DFT results

compound & symmetry & theory & density of states within about 0.2 eV of the Fermi level [states/eV per atom] \\
\hline
TaNi2P2 & P-3m1, trigonal & GGA-PBEsol & 0.543 \\